Computed values

* TaW (Cmmm), (010) face, 13.8 Å thick film: PBE N(E) within ~0.2 eV of E_F 0.863 states/eV per atom